First-principles data

We ran harmonic transition-state theory on r2SCAN+rVV10//rev-vdW-DF2 on the reaction BF2* → BF* + F* on Mo(321) precovered with 23.4 B per nm² (1.11 nm² cell) (remark: the same calculation in rev-vdW-DF2 missed its lab check on clean surfaces' barriers; the layer has a lower arrangement that the search missed; the barrier may be too high, as the path starts above the reactants' lowest state; the surface itself rearranges; the layer rearranges into a lower form than its reference) and found that its log10 of the forward rate constant in s⁻¹ at 200 °C is 0.4, its log10 of the forward rate constant in s⁻¹ at 300 °C is 2.5 and its log10 of the forward rate constant in s⁻¹ at 400 °C is 3.9.